| Compound | Symmetry | System | Method | Result | experiment |
|---|---|---|---|---|---|
| FeCo2Si | Fm-3m | (110) surface, 3.9 Å film | DFT (PBEsol) | net magnetization 1.2 μB per atom | - |
| WMoSi4 | Cmmm | - | SevenNet-0 (machine-learned potential) | formation energy from the elements -0.5 eV/atom | - |
| AgGaSeTe (010) | No. 9 | 12.9 Å thin film | vdW-DF-cx | conduction band minimum below the vacuum level 4.0 eV | - |
| BaCd₂P₂ (112̄0) | No. 164 | 8.9 Å thin film | PET-OMAD-S (machine-learned potential) | surface energy 0.6 J/m2 | - |
| C49 titanium disilicide (110) | No. 63 | 10.3 Å thin film | PW91 | electron work function 3.4 eV | TiSi2 (Fddd): work function 3.95 eV |
| Cs₂FI (100) | No. 127 | 13.1 Å thin film | PET-MAD-S 1.6 (machine-learned potential) | surface energy 0.2 J/m2 | - |
| Ga3PAsSb | P3m1 | Cd substituting for Ga (next to 1 As and 3 P), 1 in 12 | DFT (PBE) | length of lattice vector a 4.115 angstrom; c-axis lattice parameter 10.24 angstrom; mean dopant–neighbour distance over the 4 closest atoms 2.591 angstrom; volumetric strain based on volume per atom 0.926 % | - |
| hcp hafnium metal | No. 194 | Hᵢ⁰, 36-atom supercell, referenced to the pure elements | DFT (PBE) | energy of formation -0.3 eV | - |
| LiInAg₆O₄ | No. 166 | - | DFT (PBEsol) | calculated energy gap 0.5 eV | - |
| WSnS₂Te₂ (110) | No. 44 | 16.1 Å thin film | DFT (PBEsol) | electron work function 4.9 eV | - |
| dichromium pentafluoride | No. 15 | Mo_Cr (6-fold site), site fraction 1/8 | DFT (LDA) | total spin moment per cell 28 Bohr magnetons; largest atomic spin magnetic moment 2.874 Bohr magnetons | - |
| AgCoAl | No. 107 | V_Ag⁰, 27 atoms/cell | DFT (PBEsol) | mean radial displacement of the defect's first coordination shell (positive outward) -0.024 angstrom; displacement d_max of the most displaced host atom 0.097 angstrom | - |